Relaxed structures from a DFT study of SiBrI3 adsorbed on Si-terminated C49-TiSi2(021) (axes a < c < b)

They can include metastable forms and reference structures, such as a clean host or a free molecule. Learned potentials proposed many of the starting structures, and made any amorphous part.

A slab (BrI3Si61Ti30), relaxed in rev-vdW-DF2 with the first 50 atoms held:
95
Lattice="11.7086 0 0 -1.6479 11.592 0 0 0 27.5" pbc="T T F"
Si 1.822 2.099 6
Si 10.859 4.418 6
Si 8.188 6.736 6
Si 5.517 9.055 6
Si 2.845 11.373 6
Si 8.806 2.053 6.371
Si 6.135 4.371 6.371
Si 3.464 6.689 6.371
Si 0.793 9.008 6.371
Si 9.83 11.326 6.371
Ti 7.108 0.096 7.026
Ti 4.437 2.414 7.026
Ti 1.766 4.732 7.026
Ti -0.906 7.051 7.026
Ti 8.132 9.369 7.026
Ti 11.299 2.226 7.299
Ti 8.627 4.544 7.299
Ti 5.956 6.863 7.299
Ti 3.285 9.181 7.299
Ti 0.614 11.499 7.299
Si 9.6 0.269 7.954
Si 6.929 2.587 7.954
Si 4.258 4.906 7.954
Si 1.586 7.224 7.954
Si -1.085 9.543 7.954
Si 4.876 0.222 8.325
Si 2.205 2.541 8.325
Si -0.466 4.859 8.325
Si 8.571 7.177 8.325
Si 5.9 9.496 8.325
Si 0.732 0.844 9.162
Si 9.77 3.162 9.162
Si 7.098 5.481 9.162
Si 4.427 7.799 9.162
Si 1.756 10.117 9.162
Si 7.717 0.797 9.533
Si 5.045 3.115 9.533
Si 2.374 5.434 9.533
Si -0.297 7.752 9.533
Si 8.74 10.07 9.533
Ti 3.347 1.158 10.188
Ti 0.676 3.477 10.188
Ti 9.713 5.795 10.188
Ti 7.042 8.114 10.188
Ti 4.371 10.432 10.188
Ti 10.209 0.97 10.46
Ti 7.538 3.289 10.46
Ti 4.866 5.607 10.46
Ti 2.195 7.926 10.46
Ti -0.476 10.244 10.46
Si 5.851 1.336 11.131
Si 3.182 3.666 11.149
Si 0.499 5.981 11.131
Si 9.535 8.288 11.136
Si 6.863 10.606 11.136
Si 1.11 1.279 11.492
Si 10.171 3.64 11.509
Si 7.501 5.953 11.516
Si 4.838 8.265 11.516
Si 2.172 10.582 11.509
Si 8.697 1.937 12.319
Si 6.03 4.257 12.319
Si 3.366 6.569 12.319
Si 0.694 8.883 12.319
Si 9.713 11.191 12.329
Si 3.958 1.811 12.826
Si 1.236 4.173 12.826
Si 10.282 6.454 12.814
Si 7.611 8.769 12.809
Si 4.943 11.088 12.814
Ti 11.207 2.165 13.319
Ti 8.569 4.486 13.324
Ti 5.896 6.793 13.338
Ti 3.235 9.115 13.324
Ti 0.567 11.401 13.319
Ti 6.454 2.059 13.605
Ti 1.13 6.679 13.605
Ti 10.149 8.988 13.617
Ti 7.47 11.312 13.617
Ti 3.807 4.386 13.678
Si 1.974 2.274 14.168
Si 4.806 0.096 14.376
Si -0.581 4.772 14.376
Si 8.47 7.066 14.362
Si 5.804 9.38 14.362
Si 8.873 2.144 14.64
Si 0.874 9.087 14.64
Si 9.901 11.408 14.646
Si 6.228 4.44 14.701
Si 3.519 6.791 14.701
I 2.906 3.348 16.289
I 6.922 4.872 17.377
I 3.847 7.539 17.377
Si 4.58 5.278 18.733
Br 5.489 6.325 20.557

A slab (BrI3Si61Ti30), relaxed in rev-vdW-DF2 with the first 50 atoms held:
95
Lattice="11.7086 0 0 -1.6479 11.592 0 0 0 27.5" pbc="T T F"
Si 1.822 2.099 6
Si 10.859 4.418 6
Si 8.188 6.736 6
Si 5.517 9.055 6
Si 2.845 11.373 6
Si 8.806 2.053 6.371
Si 6.135 4.371 6.371
Si 3.464 6.689 6.371
Si 0.793 9.008 6.371
Si 9.83 11.326 6.371
Ti 7.108 0.096 7.026
Ti 4.437 2.414 7.026
Ti 1.766 4.732 7.026
Ti -0.906 7.051 7.026
Ti 8.132 9.369 7.026
Ti 11.299 2.226 7.299
Ti 8.627 4.544 7.299
Ti 5.956 6.863 7.299
Ti 3.285 9.181 7.299
Ti 0.614 11.499 7.299
Si 9.6 0.269 7.954
Si 6.929 2.587 7.954
Si 4.258 4.906 7.954
Si 1.586 7.224 7.954
Si -1.085 9.543 7.954
Si 4.876 0.222 8.325
Si 2.205 2.541 8.325
Si -0.466 4.859 8.325
Si 8.571 7.177 8.325
Si 5.9 9.496 8.325
Si 0.732 0.844 9.162
Si 9.77 3.162 9.162
Si 7.098 5.481 9.162
Si 4.427 7.799 9.162
Si 1.756 10.117 9.162
Si 7.717 0.797 9.533
Si 5.045 3.115 9.533
Si 2.374 5.434 9.533
Si -0.297 7.752 9.533
Si 8.74 10.07 9.533
Ti 3.347 1.158 10.188
Ti 0.676 3.477 10.188
Ti 9.713 5.795 10.188
Ti 7.042 8.114 10.188
Ti 4.371 10.432 10.188
Ti 10.209 0.97 10.46
Ti 7.538 3.289 10.46
Ti 4.866 5.607 10.46
Ti 2.195 7.926 10.46
Ti -0.476 10.244 10.46
Si 5.844 1.337 11.133
Si 3.172 3.655 11.136
Si 0.501 5.974 11.133
Si 9.537 8.294 11.134
Si 6.87 10.609 11.134
Si 1.149 1.324 11.516
Si 10.187 3.643 11.516
Si 7.514 5.96 11.517
Si 4.843 8.278 11.517
Si 2.173 10.598 11.516
Si 8.717 1.949 12.329
Si 6.043 4.266 12.328
Si 3.373 6.583 12.328
Si 0.703 8.905 12.329
Si 9.739 11.221 12.324
Si 3.927 1.822 12.815
Si 1.251 4.146 12.814
Si 10.29 6.467 12.803
Si 7.619 8.778 12.814
Si 4.955 11.098 12.801
Ti 11.252 2.168 13.336
Ti 8.584 4.489 13.342
Ti 5.907 6.806 13.342
Ti 3.236 9.131 13.341
Ti 0.563 11.444 13.335
Ti 6.461 2.047 13.613
Ti 3.788 4.365 13.619
Ti 1.117 6.685 13.613
Ti 10.155 9.003 13.613
Ti 7.484 11.321 13.612
Si 2.115 2.439 14.346
Si 4.814 0.12 14.359
Si -0.557 4.782 14.361
Si 8.492 7.08 14.367
Si 5.815 9.404 14.367
Si 8.884 2.142 14.647
Si 6.22 4.46 14.645
Si 3.541 6.788 14.644
Si 0.87 9.098 14.647
Si 9.906 11.414 14.643
I 2.804 0.19 17.739
I -0.316 2.696 17.739
I 3.427 4.16 17.953
Si 1.948 2.32 18.619
Br 1.864 2.216 20.837

A slab (BrI3Si61Ti30), relaxed in rev-vdW-DF2 with the first 50 atoms held:
95
Lattice="11.7086 0 0 -1.6479 11.592 0 0 0 27.5" pbc="T T F"
Si 1.822 2.099 6
Si 10.859 4.418 6
Si 8.188 6.736 6
Si 5.517 9.055 6
Si 2.845 11.373 6
Si 8.806 2.053 6.371
Si 6.135 4.371 6.371
Si 3.464 6.689 6.371
Si 0.793 9.008 6.371
Si 9.83 11.326 6.371
Ti 7.108 0.096 7.026
Ti 4.437 2.414 7.026
Ti 1.766 4.732 7.026
Ti -0.906 7.051 7.026
Ti 8.132 9.369 7.026
Ti 11.299 2.226 7.299
Ti 8.627 4.544 7.299
Ti 5.956 6.863 7.299
Ti 3.285 9.181 7.299
Ti 0.614 11.499 7.299
Si 9.6 0.269 7.954
Si 6.929 2.587 7.954
Si 4.258 4.906 7.954
Si 1.586 7.224 7.954
Si -1.085 9.543 7.954
Si 4.876 0.222 8.325
Si 2.205 2.541 8.325
Si -0.466 4.859 8.325
Si 8.571 7.177 8.325
Si 5.9 9.496 8.325
Si 0.732 0.844 9.162
Si 9.77 3.162 9.162
Si 7.098 5.481 9.162
Si 4.427 7.799 9.162
Si 1.756 10.117 9.162
Si 7.717 0.797 9.533
Si 5.045 3.115 9.533
Si 2.374 5.434 9.533
Si -0.297 7.752 9.533
Si 8.74 10.07 9.533
Ti 3.347 1.158 10.188
Ti 0.676 3.477 10.188
Ti 9.713 5.795 10.188
Ti 7.042 8.114 10.188
Ti 4.371 10.432 10.188
Ti 10.209 0.97 10.46
Ti 7.538 3.289 10.46
Ti 4.866 5.607 10.46
Ti 2.195 7.926 10.46
Ti -0.476 10.244 10.46
Si 5.842 1.335 11.138
Si 3.173 3.656 11.135
Si 0.499 5.977 11.133
Si 9.542 8.291 11.133
Si 6.868 10.611 11.135
Si 1.148 1.322 11.515
Si 10.185 3.641 11.517
Si 7.514 5.959 11.517
Si 4.842 8.278 11.515
Si 2.171 10.596 11.515
Si 8.715 1.944 12.327
Si 6.041 4.265 12.327
Si 3.372 6.587 12.331
Si 0.699 8.9 12.316
Si 9.741 11.221 12.331
Si 3.916 1.829 12.821
Si 1.249 4.153 12.798
Si 10.288 6.458 12.813
Si 7.631 8.776 12.798
Si 4.955 11.089 12.821
Ti 11.253 2.17 13.342
Ti 8.577 4.486 13.338
Ti 5.908 6.81 13.342
Ti 3.23 9.126 13.334
Ti 0.567 11.437 13.334
Ti 6.458 2.045 13.617
Ti 3.784 4.371 13.616
Ti 1.113 6.688 13.61
Ti 10.16 8.998 13.61
Ti 7.49 11.317 13.616
Si 4.795 0.128 14.348
Si 2.093 2.47 14.358
Si -0.547 4.764 14.368
Si 8.488 7.084 14.368
Si 5.846 9.375 14.358
Si 8.884 2.14 14.644
Si 6.211 4.46 14.644
Si 3.539 6.789 14.65
Si 0.865 9.091 14.642
Si 9.918 11.414 14.65
I 3.196 1.347 17.594
I 4.591 10.307 17.599
I 0.836 9.042 18.214
Si 2.428 10.882 18.633
Br 2.66 11.155 20.83

A slab (BrI3Si61Ti30), relaxed in rev-vdW-DF2 with the first 50 atoms held:
95
Lattice="11.7086 0 0 -1.6479 11.592 0 0 0 27.5" pbc="T T F"
Si 1.822 2.099 6
Si 10.859 4.418 6
Si 8.188 6.736 6
Si 5.517 9.055 6
Si 2.845 11.373 6
Si 8.806 2.053 6.371
Si 6.135 4.371 6.371
Si 3.464 6.689 6.371
Si 0.793 9.008 6.371
Si 9.83 11.326 6.371
Ti 7.108 0.096 7.026
Ti 4.437 2.414 7.026
Ti 1.766 4.732 7.026
Ti -0.906 7.051 7.026
Ti 8.132 9.369 7.026
Ti 11.299 2.226 7.299
Ti 8.627 4.544 7.299
Ti 5.956 6.863 7.299
Ti 3.285 9.181 7.299
Ti 0.614 11.499 7.299
Si 9.6 0.269 7.954
Si 6.929 2.587 7.954
Si 4.258 4.906 7.954
Si 1.586 7.224 7.954
Si -1.085 9.543 7.954
Si 4.876 0.222 8.325
Si 2.205 2.541 8.325
Si -0.466 4.859 8.325
Si 8.571 7.177 8.325
Si 5.9 9.496 8.325
Si 0.732 0.844 9.162
Si 9.77 3.162 9.162
Si 7.098 5.481 9.162
Si 4.427 7.799 9.162
Si 1.756 10.117 9.162
Si 7.717 0.797 9.533
Si 5.045 3.115 9.533
Si 2.374 5.434 9.533
Si -0.297 7.752 9.533
Si 8.74 10.07 9.533
Ti 3.347 1.158 10.188
Ti 0.676 3.477 10.188
Ti 9.713 5.795 10.188
Ti 7.042 8.114 10.188
Ti 4.371 10.432 10.188
Ti 10.209 0.97 10.46
Ti 7.538 3.289 10.46
Ti 4.866 5.607 10.46
Ti 2.195 7.926 10.46
Ti -0.476 10.244 10.46
Si 5.847 1.335 11.132
Si 3.173 3.656 11.135
Si 0.5 5.972 11.138
Si 9.539 8.293 11.135
Si 6.865 10.614 11.132
Si 1.147 1.322 11.515
Si 10.185 3.641 11.515
Si 7.514 5.959 11.515
Si 4.843 8.277 11.517
Si 2.171 10.596 11.517
Si 8.713 1.945 12.316
Si 6.046 4.265 12.33
Si 3.372 6.581 12.327
Si 0.698 8.902 12.327
Si 9.738 11.223 12.331
Si 3.936 1.821 12.798
Si 1.26 4.134 12.821
Si 10.281 6.466 12.821
Si 7.615 8.79 12.798
Si 4.946 11.095 12.812
Ti 11.243 2.17 13.335
Ti 8.58 4.481 13.335
Ti 5.911 6.807 13.342
Ti 3.234 9.123 13.338
Ti 0.565 11.447 13.342
Ti 6.464 2.043 13.61
Ti 3.795 4.362 13.616
Ti 1.116 6.682 13.617
Ti 10.15 9.008 13.616
Ti 7.479 11.325 13.61
Si -0.547 4.766 14.349
Si 4.793 0.128 14.368
Si 2.151 2.419 14.358
Si 8.458 7.107 14.358
Si 5.818 9.4 14.368
Si 8.878 2.135 14.642
Si 6.223 4.459 14.65
Si 3.542 6.777 14.644
Si 0.868 9.097 14.644
Si 9.904 11.426 14.65
I 0.846 3.304 17.594
I 9.511 5.933 17.592
I 8.803 2.035 18.225
Si 10.393 3.878 18.634
Br 10.633 4.157 20.829

A slab (BrI3Si61Ti30), relaxed in rev-vdW-DF2 with the first 50 atoms held:
95
Lattice="11.7086 0 0 -1.6479 11.592 0 0 0 27.5" pbc="T T F"
Si 1.822 2.099 6
Si 10.859 4.418 6
Si 8.188 6.736 6
Si 5.517 9.055 6
Si 2.845 11.373 6
Si 8.806 2.053 6.371
Si 6.135 4.371 6.371
Si 3.464 6.689 6.371
Si 0.793 9.008 6.371
Si 9.83 11.326 6.371
Ti 7.108 0.096 7.026
Ti 4.437 2.414 7.026
Ti 1.766 4.732 7.026
Ti -0.906 7.051 7.026
Ti 8.132 9.369 7.026
Ti 11.299 2.226 7.299
Ti 8.627 4.544 7.299
Ti 5.956 6.863 7.299
Ti 3.285 9.181 7.299
Ti 0.614 11.499 7.299
Si 9.6 0.269 7.954
Si 6.929 2.587 7.954
Si 4.258 4.906 7.954
Si 1.586 7.224 7.954
Si -1.085 9.543 7.954
Si 4.876 0.222 8.325
Si 2.205 2.541 8.325
Si -0.466 4.859 8.325
Si 8.571 7.177 8.325
Si 5.9 9.496 8.325
Si 0.732 0.844 9.162
Si 9.77 3.162 9.162
Si 7.098 5.481 9.162
Si 4.427 7.799 9.162
Si 1.756 10.117 9.162
Si 7.717 0.797 9.533
Si 5.045 3.115 9.533
Si 2.374 5.434 9.533
Si -0.297 7.752 9.533
Si 8.74 10.07 9.533
Ti 3.347 1.158 10.188
Ti 0.676 3.477 10.188
Ti 9.713 5.795 10.188
Ti 7.042 8.114 10.188
Ti 4.371 10.432 10.188
Ti 10.209 0.97 10.46
Ti 7.538 3.289 10.46
Ti 4.866 5.607 10.46
Ti 2.195 7.926 10.46
Ti -0.476 10.244 10.46
Si 5.85 1.337 11.132
Si 3.182 3.666 11.149
Si 0.5 5.981 11.132
Si 9.535 8.288 11.136
Si 6.864 10.606 11.136
Si 1.111 1.279 11.492
Si 10.17 3.64 11.509
Si 7.502 5.954 11.515
Si 4.838 8.265 11.516
Si 2.172 10.582 11.509
Si 8.696 1.938 12.32
Si 6.03 4.256 12.315
Si 3.366 6.57 12.32
Si 0.694 8.882 12.32
Si 9.713 11.191 12.329
Si 3.957 1.811 12.828
Si 1.236 4.173 12.825
Si 10.282 6.454 12.815
Si 7.611 8.769 12.809
Si 4.943 11.09 12.812
Ti 11.207 2.165 13.318
Ti 8.566 4.486 13.325
Ti 5.897 6.794 13.335
Ti 3.236 9.115 13.325
Ti 0.567 11.4 13.319
Ti 6.454 2.06 13.61
Ti 1.131 6.678 13.607
Ti 10.149 8.988 13.618
Ti 7.471 11.313 13.617
Ti 3.805 4.387 13.677
Si 1.972 2.273 14.171
Si 4.806 0.095 14.376
Si -0.581 4.771 14.377
Si 8.47 7.066 14.363
Si 5.803 9.383 14.36
Si 8.875 2.144 14.64
Si 0.874 9.086 14.64
Si 9.902 11.409 14.646
Si 6.225 4.445 14.69
Si 3.521 6.79 14.705
I 2.91 3.344 16.289
Br 6.834 4.904 17.218
I 3.925 7.495 17.363
Si 4.775 5.187 18.578
I 5.87 6.284 20.574
